tetragonal Nb5In (space group P4/mmm), +2.4% biaxial strain in the (001) plane
functional: DFT (r2SCAN)
remark: without LO-TO splitting
highest zone-center phonon: 223 cm⁻¹

NaLi2AcP2 (space group P-3m1), -1.5% biaxial strain in the (0001) plane
functional: MACE-MPA-0 (machine-learned potential)
volume: 20.2 Å³ per atom

ZrSSe (space group P21/m), -0.75% biaxial strain in the (100) plane
functional: rVV10
remark: without LO-TO splitting
highest zone-center phonon: 305 cm⁻¹

orthorhombic PdNiSi2 (space group Pmc21)
functional: DFT (r2SCAN)
formation energy: -0.48 eV per atom

monoclinic Sr2AgCuS4 (space group C2/m)
functional: DFT (r2SCAN)
calculated band gap: 0.23 eV

orthorhombic Ti3Zn2Al (space group Cmmm)
functional: SOGGA
volume: 15.0 Å³ per atom

orthorhombic Pd6In3Hf2Ga (space group Cmmm)
functional: r2SCAN+SOC
formation energy: -0.66 eV per atom

Pt5Au (space group P2/m)
functional: DFT (r2SCAN)
density of states within about 0.4 eV of the Fermi level: 1.233 states/eV per atom
highest zone-centre vibration of the computed cell: 188.1 cm⁻¹

Sc3Bi2S (space group Immm)
functional: PET-OMAD-S (machine-learned potential)
lowest optical phonon at the zone centre (negative if imaginary): 23.82 cm⁻¹

cubic CrIr3 (space group Pm-3m), +0.75% biaxial strain in the (110) plane
functional: DFT (r2SCAN)
remark: without LO-TO splitting
highest zone-center phonon: 200 cm⁻¹

orthorhombic SrCuZn2In (space group Imm2)
functional: hybrid DFT (HSE06)
volume: 21.9 Å³ per atom

GaSe (space group Fm-3m)
functional: HSE06+D3(BJ)
calculated band gap: 0.00 eV
lab value: GaSe (2H): band gap = 2.1 eV (indirect)

orthorhombic NiPt3 (space group Pmmm), on the lattice of NiCu3
functional: DFT (PBEsol)
remark: doubtful
mean Fermi velocity: 3.644 10⁵ m/s

tetragonal HfNb2N (space group P4/nmm)
functional: PET-MAD-S 1.6 (machine-learned potential)
shear modulus (Hill average): 57.18 GPa
Young's modulus (Hill average): 153.4 GPa
elastic constant C11: 270.6 GPa
elastic constant C12: 110.6 GPa
elastic constant C13: 119.2 GPa
elastic constant C33: 220.4 GPa

trigonal HfZrSe2Te2 (space group P-3m1)
functional: r2SCAN+D3(BJ)
density: 6.758 g/cm³
mean distance to the nearest neighbour: 2.785 Å
lattice constant a: 3.864 Å
lattice constant c: 12.98 Å
mean distance from the Zr site to its 6 nearest neighbours: 2.708 Å

monoclinic Sb6S2Se2Te5 (space group C2/m)
functional: HISS
calculated smallest direct gap: 0.788 eV